First-principles data

| formula | symmetry | system | theory | smallest ħω of the three localized S modes in a rigid host lattice [meV] | S vibrational energy ħω (middle of three modes, frozen host lattice) [meV] | vibrational quantum hν of S in a rigid host (stiffest of three modes) [meV] |
|---|---|---|---|---|---|---|
| Ti2N | P42/mnm | S trapped at a vacancy of Ti, S next to 5 Ti and 4 N | r²SCAN | 34 | 40 | 51 |
| molybdenum mononitride | Pnma, No. 62 | S_i, alternative low-energy site, S kicks out a host N atom and occupies its site, coordinated by 6 Mo and 7 N, 0.08 Å from the nearest ideal N position, with host N displaced off-lattice | r²SCAN | 52 | 54 | 57 |